Calculated properties

[RPBE] 2H-molybdenum disulphide (#194), H-Re pair (H_i–Re_Mo), 2H, expt. lattice constants, q = 0, Cs defect symmetry: bond length H-S (at the defect) = 1.411 Å